Calculated properties

Formula; Symmetry; System; Theory; Remark; Result
AlB₅N₄P₂; Amm2, orthorhombic; -; GFN1-xTB (tight binding); -; density of states within about 0.4 eV of the Fermi level 0.211 states/eV per atom
NbVWS8; Cm; -; r²SCAN; -; density of states within about 0.4 eV of the Fermi level 0.268 states/eV per atom
copper rhodium oxide (CuRh₂O₄); Fd3̄m, cubic; -0.5% biaxial strain in the (001) plane; GGA-PBEsol; doubtful; "density of states within about 0.4 eV of the Fermi level 0.651 states/eV per atom; spin polarisation near the Fermi level -25.37 %"
vanadium cobalt nickel silicide (VCo₂NiSi₂); Pmn2₁, orthorhombic; at 6 GPa; GGA-PBEsol; -; density of states within about 0.4 eV of the Fermi level 0.960 states/eV per atom
tantalum platinum sulfide (TaPt₄S₁₀); C2/m, monoclinic; -3% biaxial strain in the (100) plane; GFN1-xTB (tight binding); -; density of states within about 0.4 eV of the Fermi level 0.273 states/eV per atom
indium sodium oxide (InNa₃O₂); Pmmm, orthorhombic; -; GGA-PBE; -; density of states within about 0.4 eV of the Fermi level 0.245 states/eV per atom
titanium niobium vanadium nitride (TiNb₄VN₆); Pmm2, orthorhombic; at 8 GPa; GGA-PBEsol; -; density of states within about 0.4 eV of the Fermi level 0.512 states/eV per atom
Sb₂PCl; P3m1, trigonal; at 3 GPa; PW91; doubtful; density of states within about 0.4 eV of the Fermi level 0.327 states/eV per atom
WMo3Te8; Pm; -1.5% biaxial strain in the (001) plane; r²SCAN; -; density of states within about 0.4 eV of the Fermi level 0.292 states/eV per atom
vanadium molybdenum carbide (VMo₂C₃); P6̄m2, hexagonal; on the lattice of TaMo2C3; GGA-PBEsol; -; "density of states within about 0.4 eV of the Fermi level 0.521 states/eV per atom; largest spin moment on one atom 0.000 μB"
intermetallic Mn₃NiCu₂Al₆; P2/m, monoclinic; -; GGA-PBE; -; "density of states within about 0.4 eV of the Fermi level 0.460 states/eV per atom; spin polarisation near the Fermi level -15.56 %; largest spin moment on one atom 2.157 μB"
Hf3Si5C4Ge4; P3m1; at 5 GPa; LAK; -; density of states within about 0.4 eV of the Fermi level 0.184 states/eV per atom
Ge₃Si₈C; Cm, monoclinic; -1.5% uniaxial strain along [100]; LDA+SOC; -; density of states within about 0.4 eV of the Fermi level 0.086 states/eV per atom
Sn3As4; P63/m; -; r²SCAN; -; density of states within about 0.4 eV of the Fermi level 0.235 states/eV per atom
Hf5ZrN6; P-6m2; -2.4% biaxial strain in the (11-20) plane; GGA-PBE; -; "density of states within about 0.4 eV of the Fermi level 0.223 states/eV per atom; mean in-plane stress, positive in tension -15.30 GPa"
Sn₆C₅Ge; P3m1, trigonal; at 8 GPa; LDA; -; density of states within about 0.4 eV of the Fermi level 0.155 states/eV per atom
vanadium indium oxide (V₂InO₄); Fd3̄m, cubic; on the lattice of V2AlO4; LDA; -; "density of states within about 0.4 eV of the Fermi level 0.672 states/eV per atom; spin polarisation near the Fermi level 21.08 %; largest spin moment on one atom 0.691 μB"
vanadium niobium tantalum oxide (VNb₂TaO₈); P2/m, monoclinic; -; GGA-PBE; doubtful; density of states within about 0.4 eV of the Fermi level 0.462 states/eV per atom
Cu₈S₇Se; P3m1, trigonal; -; LDA; -; density of states within about 0.4 eV of the Fermi level 0.709 states/eV per atom
δ′-NbN; P63/mmc; -; GGA-PBEsol; -; density of states within about 0.4 eV of the Fermi level 0.318 states/eV per atom
Ti8CN3; P2/m; at 9 GPa; LAK; -; density of states within about 0.4 eV of the Fermi level 0.446 states/eV per atom
HfNbSi₂O₈; P2, monoclinic; -3.6% uniaxial strain along [100]; GGA-PBE; doubtful: the average over energy may be far from the value at the Fermi level itself, and can even change the other way; density of states within about 0.4 eV of the Fermi level 0.306 states/eV per atom
silver aluminum gallium selenide (Ag₂AlGaSe₄); Aem2, orthorhombic; -; PBE+D3(BJ); doubtful; density of states within about 0.4 eV of the Fermi level 0.031 states/eV per atom
platinum palladium nickel silicide (PtPd₂NiSi₄); Pm, monoclinic; +3.38% shear strain between [001] and [010]; r²SCAN; -; density of states within about 0.4 eV of the Fermi level 0.267 states/eV per atom
As₃AlB₂N₆; Amm2, orthorhombic; -; rev-vdW-DF2; doubtful; density of states within about 0.4 eV of the Fermi level 0.251 states/eV per atom
Bi₃Sb₃Se₄S₂; P3m1, trigonal; at 1.5 GPa; LDA; -; density of states within about 0.4 eV of the Fermi level 0.157 states/eV per atom
Ti₂Mo₂SeTe₇; P3m1, trigonal; -; LDA; -; density of states within about 0.4 eV of the Fermi level 0.476 states/eV per atom
LiNiSSe; P3m1; -; TPSS; -; density of states within about 0.4 eV of the Fermi level 0.595 states/eV per atom
VNi3Si8; Cmmm; -; rev-vdW-DF2; -; density of states within about 0.4 eV of the Fermi level 0.438 states/eV per atom
hafnium niobium carbide (Hf₅NbC₆); C2/m, monoclinic; -; GGA-PBE; -; density of states within about 0.4 eV of the Fermi level 0.188 states/eV per atom
Ta2NbC3; P-6m2; -; r²SCAN; -; density of states within about 0.4 eV of the Fermi level 0.427 states/eV per atom
niobium zirconium molybdenum silicide (NbZrMo₂Si₈); Amm2, orthorhombic; -; PW91; -; density of states within about 0.4 eV of the Fermi level 0.412 states/eV per atom